Computed values

crystal & symmetry & method & volume [Å³/atom] \\
\hline
tetragonal Na$_3$SiB$_3$O$_8$ & P$\bar{4}$, no. 81 & DFT-r2SCAN & 10 \\